Computed values

| crystal | method | remark | activation energy (Ea) relative to the adsorbed reactant state [eV] | energy of the activated complex relative to the reactant in the gas phase [eV] |
|---|---|---|---|---|
| elementary step O₂* → 2O* on the Rh(100) surface | optB88-vdW//rev-vdW-DF2 | the same calculation in rev-vdW-DF2 missed its lab check; it probably has a faster way to split; the saddle is mainly another motion than the bond's breaking | 0.04 | -1.92 |